{"formula": "Co_3 on low-temperature (α) cristobalite SiO2(101), 4.9 Cl·nm⁻²", "case": "lowest-energy isomer identified, without surface reaction", "xc": "r²SCAN+rVV10", "remark": "this method missed its lab check; may include a change of the surface itself; rests on an intact structure that is metastable against reacting with the surface; the reference is hcp Co, though this method puts fcc lower", "energy per atom relative to the bulk metal [eV]": 3.10}